Computed values

rearranged form of hydroxylated tetragonal SrTiO3(001), SrO-ended, with OH that bridge two Sr and lattice OH, after adsorbing 3.3 HCl per nm², reaction HCl(g) → HCl(surface, split or whole), 1.21 nm² cell / rev-vdW-DF2//r²SCAN+rVV10 (remark: not checked against measurements; a rebuilt layer, which a real surface needn't reach) / mean reaction energy between zero coverage and this coverage: -1.75 eV / mean energy of reaction for raising the coverage from 1.7 per nm² to this value: -1.61 eV
originally bare rutile-type SnO₂(110) slab with 1.6 O nm⁻² removed and 2 F added in place of each, 1.29 nm² cell / rev-vdW-DF2//r²SCAN+rVV10 (remark: sensitive to the slab's thickness) / surface-modification-induced change in vacuum level relative to the electrostatic potential at the slab center: 0.60 eV
slab model of the tetragonal ZrO₂ (101) surface (P42/nmc, free-standing, 6 cation layers), indexed on a 3.6 × 3.6 × 5.2 Å cell, with 2 H2O taken up on each face, doped with 2 Al for Zr and 1 O vacancy per 45 Å² cell, dopants in the middle layers / one-shot HSE06 on r²SCAN+rVV10 orbitals and geometries (remark: not checked against measurements; the doped film is only metastable) / Al solution energy referenced to α-Al2O3 and m-ZrO₂: 1.138 eV per Al
amorphous In-Ga-Zn-O (In:Ga:Zn = 1:4:1), O atom (bonded to 2 In and 2 Ga; 2.70 Å from the defect) at an O vacancy holding one H (charge -1; as H on metal; the missing O was bonded to 1 In and 3 Ga; nearest metals Ga at 1.8 Å, Ga at 2.0 Å, In at 2.5 Å, Ga at 2.5 Å and Ga at 3.1 Å) / LAK on r²SCAN geometries (remark: such values missed their lab check; a learned potential made the glass; metals trap two of the electrons, and in HSE06 such forms are almost never as stable as charge +1) / ¹⁷O quadrupole coupling C_Q (eQV_zz/h): -2.63 MHz
Ge(111), with one H on each top Ge atom, etch step H(g) → H (on the site's neighbour Ge), with the surface's Ge-Ge parted (the first reaction of H• near the Ge-Ge back bond of (*Ge)3GeH), 1.25 nm² cell / HSE06-D3(BJ)//r²SCAN+rVV10 (remark: its k-points omit Γ, so the gap may be too wide) / theoretical electronic band gap of the thin slab prior to the step, with surface states included: 1.82 eV / highest occupied orbital energy of the initial slab on the absolute vacuum scale: -4.86 eV / lowest unoccupied level of the slab relative to the vacuum level before reaction: -3.04 eV / theoretical band gap of the thin slab with adsorbed products, including surface states: 0.83 eV
[Co(C₂H₅O₇P₂)(H₂O)₃] in aqueous solution, octahedral, quintet, ligand bound by 1 alcohol O and 2 phosphoryl O, protonated at phosphoryl O ×2; ligand, in any protonation state: 1-hydroxyethane-1,1-diphosphonate / B3LYP-D4/C-PCM with no outer waters (remark: a ligand is largely a radical, so the oxidation state is only formal) / bond length r(O-H) at the H bearing the most positive charge: 0.974 Å / ZPE correction: 442.1 kJ mol⁻¹ / Co coordination number: 6
amorphous Ga-Zn oxide (Ga:Zn = 1:1), Zn atom (bonded to 4 O and 1 H; to 5 O without the defect; 1.73 Å from the defect) at interstitial H (charge -1; as H on metal; nearest metals Zn at 1.7 Å, Zn at 1.7 Å, Ga at 2.6 Å, Ga at 3.0 Å and Zn at 3.4 Å) / HSE06 on r²SCAN geometries (remark: such values missed their lab check; a learned potential made the glass; the structure isn't a minimum in HSE06; usually not the lowest form at this charge) / zinc-67 quadrupolar coupling C_Q: 22.7 MHz
a free-standing (001) film of 6 cation layers cut from polar orthorhombic (Pca21) ZrO2, polar axis c, 1×2 cell, with 1 × (O²⁻ added on the positive face and O²⁻ taken off on the negative face) per 53 Å² cell / one-shot HSE06 on r²SCAN+rVV10 orbitals and geometries (remark: not checked against measurements; it may have no barrier to the lower form; only metastable) / surface energy per unit area (mean of both faces): 1.71 J/m^2 / energy with respect to the bulk monoclinic (P21/c) phase: 537.1 meV per cation
amorphous Ga-Zn oxide (Ga:Zn = 5:1), O atom (bonded to 2 Ga and 1 Zn; 3.50 Å from the defect) at an O vacancy holding two H (charge +2; as one H on metal and a hydroxyl; the missing O was bonded to 3 Ga; nearest metals Ga at 1.6 Å, Ga at 2.6 Å, Ga at 3.0 Å, Ga at 3.3 Å and Ga at 3.3 Å) / DFT (r2SCAN) (remark: such values missed their lab check; a learned potential made the glass) / ¹⁷O quadrupole coupling C_Q (eQV_zz/h): 4.05 MHz / quadrupole asymmetry parameter η: 0.81
the reaction H2* → 2 H* on Al/Ir-terminated IrAl(110) precovered with 8.8 Cl per nm², 1.02 nm² cell / RPBE//rev-vdW-DF2 (remark: not checked against measurements; the surface itself rearranges) / ΔE of reaction with adsorbates at infinite separation: -0.11 eV
amorphous form of Ga₂O₃, O atom (bonded to 3 Ga; 2.65 Å from the defect) at an O vacancy with one H 2.6 Å away (charge -1; as H on metal; the missing O was bonded to 4 Ga; the metals nearest to the vacant site are Ga at 1.5 Å, Ga at 1.8 Å, Ga at 2.3 Å, Ga at 2.3 Å and Ga at 3.3 Å) / DFT (r2SCAN) (remark: such values missed their lab check; a learned potential made the glass; metals trap two of the electrons) / ¹⁷O quadrupole coupling C_Q (eQV_zz/h): -3.88 MHz / quadrupole asymmetry parameter η: 0.72
hydroxylated monoclinic HfO₂(001) with 7.6×10¹⁴ cm⁻² bridging OH groups, reaction O-H* + MgCp2 → O-Mg(C5H5)* + CpH (first ligand exchange), 1.06 nm² cell / r²SCAN+rVV10 (remark: this method missed its lab check on barriers; a higher saddle may lie on the way; the path ends above the lowest product, and the step's own rise may be far lower) / overall energy barrier including desorption (largest rise from any state to a later one): 0.53 eV
amorphous ternary oxide containing indium and zinc in a mole ratio of 2 to 1, In atom (bonded to 6 O at 2.06 to 2.40 Å), defect-free, quenched sample 5 / DFT (r2SCAN) (remark: such values missed their lab check, which had only other elements; a learned potential made the glass; the sign means little, as η is near 1) / ¹¹⁵In quadrupolar coupling constant C_Q: 230 MHz / quadrupole asymmetry parameter η: 0.99
AlSb (F-43m) with C on 3.12% of the Al sites (5.4×10²⁰ cm⁻³), periodic array of neutral dopants, at the undoped r2SCAN+rVV10 lattice / DFT (r2SCAN) (remark: not checked against measurements) / average linear lattice strain if the cell were allowed to relax: -0.460 % / ratio of linear lattice strain to dopant concentration, ε/N: -8.60 Å³ / theoretical band gap change due to dopant-induced lattice strain alone: -0.019 eV
H adatom on CsCl-type RuSi(110) with a mixed Ru/Si termination and a preadsorbed O coverage of 13.4 nm⁻², 0.97 nm² cell / rev-vdW-DF2 (remark: the surface itself rearranges; the layer rearranges into a lower form than its reference; an adsorbed state may be short-lived; the layer has a lower arrangement that the search missed; may include a further rebuilding of the surface) / nearest-neighbour H_ads–Ru_surf distance: 1.70 Å
ZrSiO4 (space group I41/amd), La on Zr's site next to a vacancy of O, charge -2, spin 1/2, about Cs symmetry, nucleus: Zr with 7 O at 2.13 to 2.32 Å, with the most spin / hybrid DFT (HSE06) / site spin magnetisation (Voronoi-cell integration): 0.524 electrons / net s-electron spin within the atom's projector augmented-wave sphere: 0.055 electrons / spin-up minus spin-down p occupation in the atom's PAW sphere: 0.003 electrons / d-projected spin magnetization within the atom's PAW sphere: 0.362 electrons